{"formula": "LiMg4Pd4GeSb3", "sg": "R3m", "xc": "PBEsol", "net spin moment [μB per atom]": 0.0}
{"formula": "Mn3 Si1 Ta2", "sg": "P63/mmc", "xc": "r2SCAN", "net spin moment [μB per atom]": 0.0}
{"formula": "Ge1 O4 Ti1", "sg": "Cmmm", "xc": "r2SCAN+rVV10", "net spin moment [μB per atom]": 0.0}
{"formula": "Bi2 Mg1 O4", "sg": "P42/mbc", "xc": "r2SCAN+rVV10", "net spin moment [μB per atom]": 0.0}
{"formula": "Bi2 Sb1", "sg": "P-3m1", "xc": "r2SCAN+rVV10", "net spin moment [μB per atom]": 0.0}
{"formula": "Ho1 Nb1 O3", "sg": "Ima2", "xc": "r2SCAN", "remark": "4f moments left out", "net spin moment [μB per atom]": 0.0}
{"formula": "Bi1 Cl1 Pb1 S3", "sg": "C2/m", "xc": "r2SCAN+rVV10", "net spin moment [μB per atom]": 0.0}
{"formula": "CdGeTe2", "sg": "Pnma", "xc": "r2SCAN+rVV10", "net spin moment [μB per atom]": 0.0}
{"formula": "Bi1 Pd6 Zn1", "sg": "P4/mmm", "xc": "r2SCAN", "net spin moment [μB per atom]": 0.0}
{"formula": "Ba3Pt", "sg": "Pnma", "xc": "r2SCAN", "net spin moment [μB per atom]": 0.0}
{"formula": "N8 Sc3 Zr5", "sg": "R-3m", "xc": "LDA", "net spin moment [μB per atom]": 0.0}
{"formula": "aluminium titanate", "sg": "P-1", "xc": "r2SCAN", "net spin moment [μB per atom]": 0.0}
{"formula": "As2 Sn4 Te1", "sg": "R-3m", "xc": "r2SCAN", "net spin moment [μB per atom]": 0.0}
{"formula": "Mg10 N1", "sg": "P-3m1", "xc": "r2SCAN", "net spin moment [μB per atom]": 0.0}
{"formula": "trinickel boride", "sg": "R-3c", "xc": "r2SCAN", "net spin moment [μB per atom]": 0.0}
{"formula": "Al2O(TeO3)2", "sg": "P-3m1", "xc": "r2SCAN", "net spin moment [μB per atom]": 0.0}
{"formula": "B1 O8 Si1 Ta1 Zr1", "sg": "I-4m2", "xc": "r2SCAN", "net spin moment [μB per atom]": 0.0}
{"formula": "HgInPSe", "sg": "R3m", "xc": "r2SCAN+rVV10", "net spin moment [μB per atom]": 0.0}
{"formula": "Ga1 O3 Si1", "sg": "P-31m", "xc": "r2SCAN", "net spin moment [μB per atom]": 0.0}
{"formula": "Ge3 K3 Pb1 Rb1", "sg": "P-43n", "xc": "r2SCAN", "net spin moment [μB per atom]": 0.0}
{"formula": "C15 YFe2", "sg": "Fd-3m", "xc": "r2SCAN", "net spin moment [μB per atom]": 1.2, "experimental value": "saturation moment per atom 0.967 μB (0 K)"}
{"formula": "lutetium(III) chloride", "sg": "R-3c", "xc": "r2SCAN", "net spin moment [μB per atom]": 0.0}
{"formula": "As4 Fe2 Ir1 Ni1 Ta1 Ti3", "sg": "P2", "xc": "r2SCAN", "net spin moment [μB per atom]": 0.0}
{"formula": "Ba1 Ca4 Ge2 N6", "sg": "C2/m", "xc": "r2SCAN", "net spin moment [μB per atom]": 0.0}